DFT (PBE) predicts that ferrous molybdate (FeMoO4) (F-43m, No. 216) has an average volume per atom of 25.8 Å3/atom.

r2SCAN meta-GGA gives Li2BaCdAs2 (P3m1, No. 156) an average volume per atom of 22.9 Å3/atom.

DFT (PBE) gives TiNbO4 (Cmmm) a net magnetic moment μ of 0.07 Bohr magnetons per atom.

r²SCAN+rVV10 gives K2CuPdCl6 (P21/m) a density ρ of 2.58 g/cm3 and a cohesive energy of 3.19 eV atom⁻¹.

r2SCAN meta-GGA gives V3SbH (Ama2, No. 40) a net magnetic moment μ of 0.00 Bohr magnetons per atom.

r²SCAN+U predicts that CuMn2F6 (Cc, No. 9) has a formation energy from the elements of -2.57 eV atom⁻¹.

r2SCAN meta-GGA gives Ca2Au3Zn14 (R3m, No. 160) an average volume per atom of 16.3 Å3/atom.

r2SCAN meta-GGA gives VMn2As (Fm-3m, No. 225) a formation energy from the elements of -0.11 eV atom⁻¹.

r²SCAN+rVV10 predicts that AuClF (Ibam, No. 72) has a formation energy from the elements of -0.68 eV atom⁻¹.

r²SCAN+rVV10 gives titanium nitride fluoride (TiNF) (Pmmn, No. 59) an exfoliation energy (E_exf) of 24.4 meV/Å^2.

r2SCAN meta-GGA predicts that ScNi2H6 (P6/mmm) (no spin) has a formation energy from the elements of -0.30 eV atom⁻¹.

HSE06 hybrid DFT predicts that Ba4Bi3 (I-43d, No. 220) has a calculated bandgap of 0.00 eV.

r2SCAN meta-GGA predicts that PtSiSb (P213, No. 198) has a shear modulus G of 13 GPa and a Young modulus of 37 GPa.

PBE+U linear response, mean field predicts that vanadium(II) oxide (VO) (C2/m, No. 12) (transition: Néel) has a T_N^MFA (linear response) of 1182 K.

PBE0 gives barium sulphite (BaSO3) (P21/m, No. 11) an average volume per atom of 16.5 Å3/atom.

DFT (PBE) predicts that cubic cesium europium trichloride has a net magnetic moment μ of 1.40 Bohr magnetons per atom.